r2SCAN predicts that Lu:ZrO2 in the antipolar Pbca phase, 18.8 cation% Lu, with compensating V_O on 4.69% of O sites (zero stress, one Zr26Lu6O61 special quasirandom structure (SQS)) (remark: not checked against measurements; a more distorted form of the stress-free antipolar phase is lower) has a smallest pseudocubic lattice constant of 5.119 Å, an intermediate pseudocubic lattice constant of 5.136 Å and a maximum pseudocubic lattice parameter of 5.253 Å. r2SCAN gives tetragonal (P42/nmc) HfO2 with Zr on 50% of the cation sites, with the dopants filling adjacent cation planes in turn, normal to the polar phase's a axis (stress-free, Hf16Zr16O64 cell) a smallest pseudocubic lattice constant of 5.075 Å, an intermediate pseudocubic lattice constant of 5.075 Å and a maximum pseudocubic lattice parameter of 5.213 Å. r2SCAN+rVV10 predicts that tetragonal (P42/nmc) Hf0.5Zr0.5O2 with Sn on 6.25% of the cation sites (clamped to the polar phase's (001) plane at 0% biaxial strain, in its own lowest orientation, one quasi-random Hf15Zr15Sn2O64 cell) (remark: not checked against measurements) has a smallest pseudocubic lattice constant of 5.036 Å, an intermediate pseudocubic lattice constant of 5.073 Å and a maximum pseudocubic lattice parameter of 5.255 Å. PBEsol gives monoclinic P21/c HfO2 co-doped with Y (6.25%) and Ta (6.25%) on the cation sublattice (polar-phase (001) in-plane lattice, ε_∥ = 0%, this phase in its lowest-energy epitaxial orientation, single quasirandom Hf28Y2Ta2O64 supercell) (remark: not checked against measurements) a smallest pseudocubic lattice constant of 5.029 Å, an intermediate pseudocubic lattice constant of 5.235 Å and a maximum pseudocubic lattice parameter of 5.268 Å. PBEsol gives the orthorhombic antipolar polymorph of ZrO2 with Pbca symmetry (pinned to the (111) surface mesh of the polar phase at 0% biaxial strain, own lowest-energy film orientation) (remark: not checked against measurements) a smallest pseudocubic lattice constant of 5.032 Å, an intermediate pseudocubic lattice constant of 5.072 Å and a maximum pseudocubic lattice parameter of 5.252 Å. PBEsol gives vacancy-compensated Ca-doped Pca2₁ Hf0.5Zr0.5O2, Ca on 3.12% of cation sites and vacancies on 1.56% of O sites (polar-phase (001) in-plane lattice, ε_∥ = -2%, this phase in its lowest-energy epitaxial orientation, single quasirandom Zr16Hf15CaO63 supercell) (remark: not checked against measurements) a smallest pseudocubic lattice constant of 4.938 Å, an intermediate pseudocubic lattice constant of 5.140 Å and a maximum pseudocubic lattice parameter of 5.267 Å. r2SCAN gives tetragonal (P42/nmc) HfO2 with N on 3.12% of the anion sites and compensating vacancies on 1.56% of the O sites (stress-free, Hf32O61N2 cell) (remark: not checked against measurements; the tetragonal cell is distorted, and is tetragonal only on average) a smallest pseudocubic lattice constant of 5.068 Å, an intermediate pseudocubic lattice constant of 5.085 Å and a maximum pseudocubic lattice parameter of 5.176 Å. LDA gives tetragonal (P42/nmc) HfO2 with Sc on 6.25% of the cation sites and Nb on 6.25% of the cation sites (stress-free, one quasi-random Hf28Sc2Nb2O64 cell) (remark: not checked against measurements) a smallest pseudocubic lattice constant of 5.005 Å, an intermediate pseudocubic lattice constant of 5.008 Å and a maximum pseudocubic lattice parameter of 5.112 Å.